Compound, Space group, Case, Method, Remark, Surface energy [J m⁻²]
Ni2Al2Si, P-3m1, "(10-10) surface, no spin", r2SCAN, -, 1.74
Cu11Au7Si2, "P1, no. 1", (110) surface plane, r2SCAN, -, 1.25
normal spinel magnesium indium sulfide, -, (100) surface plane, r2SCAN+rVV10, -, 0.66
CaCr6Te13O36, "P3, no. 143", (0001) surface plane, r2SCAN, may be polar, 0.44
cubic boron nitride, -, (110) surface plane, r2SCAN+rVV10, -, 3.32
MnAl2Si, "P63/mmc, no. 194", (10-10) surface plane, r2SCAN, -, 1.46
CsSrI3, Cmcm, (130) surface, r2SCAN, -, 0.15
CaScHf3N5, "R3m, no. 160", (0001) surface plane, r2SCAN, -, 1.73
LaNbNi2Si2, "P-6m2, no. 187", "(10-13) surface plane, no spin", r2SCAN, -, 1.83
Ta3Co3GaSiAs, "C222, no. 21", "(111) surface plane, no spin", r2SCAN, may be polar, 2.79
Pt3Sb, "Pm-3m, no. 221", (211) surface plane, r2SCAN, perhaps lowered by a distortion, 0.47
Lu8O11, "P1, no. 1", (11-1) surface plane, r2SCAN, -, 1.10
Ni3Ga2Ge, "P6/mmm, no. 191", "(0001) surface plane, another cut, no spin", r2SCAN, -, 1.42
Ba10Ga4O, "I222, no. 23", (201) surface plane, r2SCAN+rVV10, -, 0.38
ZrAl8C7, "R-3m, no. 166", (0001) surface plane, r2SCAN, -, 1.20
MgPt2Sn3, P-4m2, (101) surface, r2SCAN, -, 0.79